{"compound": "cubic Mg6O8Sn", "space_group": "Fm-3m", "system": "biaxial ε∥ = +0.75%, (001) plane", "method": "DFT (PBEsol)", "remark": "doubtful", "hole mass (harmonic mean over directions) [m_e]": 1.545}
{"compound": "triclinic C8H26Al2N4", "space_group": "P-1", "method": "vdW-DF", "hole mass (harmonic mean over directions) [m_e]": 3.422}
{"compound": "wurtzite BrLi", "method": "DFT-LDA", "hole mass (harmonic mean over directions) [m_e]": 0.966}
{"compound": "trigonal ordered Mg2Sn0.5Si0.5O4", "space_group": "P3m1", "system": "uniaxial strain ε = -1% along [1-100]", "method": "DFT-LDA", "hole mass (harmonic mean over directions) [m_e]": 3.353}
{"compound": "cubic GaLiPtTi", "space_group": "F-43m", "method": "DFT (PBEsol)", "remark": "doubtful", "hole mass (harmonic mean over directions) [m_e]": 1.067}
{"compound": "F", "space_group": "Pbca", "method": "SCAN+rVV10", "remark": "doubtful", "hole mass (harmonic mean over directions) [m_e]": 7.236}
{"compound": "tetragonal CsNa2O4V", "space_group": "I-42m", "method": "HSE06 hybrid DFT", "remark": "doubtful", "hole mass (harmonic mean over directions) [m_e]": 2.150}
{"compound": "tetragonal Ba4MgO5", "space_group": "I4/m", "method": "BLYP", "remark": "doubtful", "hole mass (harmonic mean over directions) [m_e]": 1.021}